First-principles data

| compound | space group | system | theory | remark | result |
|---|---|---|---|---|---|
| ordered Sn$_{0.5}$Si$_{0.4}$Ge$_{0.1}$ | Cm, No. 8 | - | AM05 | - | calculated energy band gap 0.00 eV |
| AgCuNiSn | Ama2 | (100) surface, 8.7 Å film | DFT (r2SCAN) | - | workfunction 4.63 eV |
| SrAu$_6$Si | R$\bar{3}$m, No. 166 | - | DFT (PBEsol) | without LO-TO splitting | maximum zone-center phonon frequency (no LO-TO splitting) 348 cm-1 |
| TaAu2Cu | - | (110) film, about 8 Å thick, with Li for the outermost Au | HISS+SOC | - | DOS near E$_F$ (about ±0.2 eV) 0.476 states/eV per atom |
| RbLi2F3 | I4/mmm | (100) surface, 5.8 Å film | hybrid DFT (HSE06) | - | surface energy per unit area 0.39 J/m2 |
| VRuCoPt | Pmmm | neutral Ru-on-V antisite, 32-atom cell, from the pure elements | MACE-MPA-0 (machine-learned potential) | - | E$_f$ 1.86 eV |
| Fe$_6$Co$_2$Pd$_3$Ni | P4mm, No. 99 | - | EAM (force field) | doubtful: it relaxed to a cell whose proportions differ from the given one's by over 8% | polycrystalline shear modulus in the Voigt-Reuss-Hill approximation 33.75 GPa; Young's modulus (Voigt–Reuss–Hill average) 93.82 GPa; elastic stiffness coefficient c$_{11}$ 212.6 GPa; elastic stiffness coefficient c$_{12}$ 128.0 GPa; elastic stiffness coefficient c$_{13}$ 159.4 GPa; elastic stiffness coefficient c$_{33}$ 150.9 GPa |
| ZrSHCl | R3m, No. 160 | - | DFT (LDA) | - | CBM effective mass 0.92 m0 |
| Ba$_3$Ti$_2$MnO$_9$ | P$\bar{3}$m1, No. 164 | neutral interstitial oxygen ($\mathrm{O_{i}}$), 45-atom supercell | r²SCAN0 | - | calculated largest spacing between adjacent energy levels near the Fermi level 3.660 eV; calculated E$_{gap}$ (HOMO-LUMO) 3.660 eV; total spin magnetic moment of the cell 9 Bohr magnetons; maximum local spin moment 2.811 Bohr magnetons |
| AgSb$_3$ | R$\bar{3}$m, No. 166 | neutral nitrogen at an interstitial site ($\mathrm{N_{i}}$), 52-atom supercell | hybrid DFT (HSE06) | - | DOS near E$_F$ (about ±0.4 eV) 0.407 states/eV per atom |
| In4Al4S7I | Cm | far pair | DFT (r2SCAN) | doubtful: it includes the strain energy of another functional's geometry | defect–defect interaction energy (negative if attractive) 0.385 eV |
| LiSnBr$_3$(11$\bar{2}$0) slab | R3c, No. 161 | 10.8 Å thick film | hybrid DFT (HSE06) | - | electron affinity (EA) 3.44 eV |